Within DFT-PBEsol, V4SiC2S (space group P-6m2) is found to have a volume of 11 Å³ per atom.
YSH (space group P-6m2) was studied in DD-r²SCANH, where its calculated smallest direct gap equals 3.343 eV.